DFT results

| Compound | Symmetry | Method | Remark | Result |
|---|---|---|---|---|
| quadruple perovskite TbCu3Fe4O12 | - | r2SCAN+U shifted to the HSE06 gap | 4f levels left out | zero-frequency electronic refractive index 2.83; ion-clamped dielectric constant 7.99; n at 589 nm 4.03; direct absorption onset at α = 1 μm⁻¹ 2.07 eV; computed absorption onset relative to the band gap 0.00 eV; direct absorption onset at α = 10 μm⁻¹ 2.20 eV |
| orthorhombic Ag1 Cr1 S4 Sn1 | Imma, No. 74 | r2SCAN shifted to the HSE06 gap | - | zero-frequency electronic refractive index 2.89; ion-clamped dielectric constant 8.38; n at 589 nm 3.32; Δn (long-wavelength limit) 0.055; optical birefringence at 589 nm 0.157; direct absorption onset at α = 1 μm⁻¹ 1.45 eV |
| monoclinic C14H12Cl2Te2 | C2/c, No. 15 | r2SCAN+rVV10 shifted to the HSE06 gap | - | zero-frequency electronic refractive index 1.97; ion-clamped dielectric constant 3.90; n at 589 nm 2.06; Δn (long-wavelength limit) 0.187; optical birefringence at 589 nm 0.223; Abbe's number 14 |
| triclinic MnC4H4O4·4H2O | P-1, No. 2 | r2SCAN+U+rVV10 shifted to the HSE06 gap | - | zero-frequency electronic refractive index 1.58; ion-clamped dielectric constant 2.50; n at 589 nm 1.59; Δn (long-wavelength limit) 0.158; optical birefringence at 589 nm 0.167; Abbe's number 60 |
| Cs2SrI2Cl2 | I4/mmm | r2SCAN+rVV10 shifted to the HSE06 gap | - | zero-frequency electronic refractive index 1.72; ion-clamped dielectric constant 2.95; n at 589 nm 1.75; Δn (long-wavelength limit) 0.027; optical birefringence at 589 nm 0.031; Abbe's number 31 |
| monoclinic Bi1 Br6 Cs2 In1 | P21/c, No. 14 | r2SCAN+rVV10 shifted to the HSE06 gap | - | zero-frequency electronic refractive index 2.28; ion-clamped dielectric constant 5.18; n at 589 nm 2.72; Δn (long-wavelength limit) 0.127; optical birefringence at 589 nm 0.308; direct absorption onset at α = 1 μm⁻¹ 1.56 eV |
| monoclinic sodium hexatitanate | C2/m, No. 12 | r2SCAN shifted to the HSE06 gap | - | zero-frequency electronic refractive index 2.10; ion-clamped dielectric constant 4.43; n at 589 nm 2.17; Δn (long-wavelength limit) 0.111; optical birefringence at 589 nm 0.121; Abbe's number 23 |
| C2H3CdCl2N3S | P21/c | r2SCAN+rVV10 shifted to the HSE06 gap | - | zero-frequency electronic refractive index 1.84; ion-clamped dielectric constant 3.37; n at 589 nm 1.87; Δn (long-wavelength limit) 0.219; optical birefringence at 589 nm 0.241; Abbe's number 31 |
| Ag2Mg2SeO6 | C2/m | r2SCAN shifted to the HSE06 gap | - | zero-frequency electronic refractive index 1.94; ion-clamped dielectric constant 3.76; n at 589 nm 1.99; Δn (long-wavelength limit) 0.038; optical birefringence at 589 nm 0.047; direct absorption onset at α = 1 μm⁻¹ 3.81 eV |
| Li2CrPoO6 | R3 | r2SCAN shifted to the HSE06 gap | - | zero-frequency electronic refractive index 2.56; ion-clamped dielectric constant 6.57; n at 589 nm 2.98; Δn (long-wavelength limit) 0.346; optical birefringence at 589 nm 0.507; direct absorption onset at α = 1 μm⁻¹ 2.58 eV |
| orthorhombic F10 Rb1 Sc3 | Pmma, No. 51 | r2SCAN shifted to the HSE06 gap | - | zero-frequency electronic refractive index 1.49; ion-clamped dielectric constant 2.22; n at 589 nm 1.50; Δn (long-wavelength limit) 0.025; optical birefringence at 589 nm 0.026; Abbe's number 82 |
| monoclinic Ca1 Gd2 Te4 | P2/m, No. 10 | r2SCAN+rVV10 shifted to the HSE06 gap | - | zero-frequency electronic refractive index 2.77; ion-clamped dielectric constant 7.68; n at 589 nm 3.40; Δn (long-wavelength limit) 0.168; optical birefringence at 589 nm 0.486; direct absorption onset at α = 1 μm⁻¹ 2.08 eV |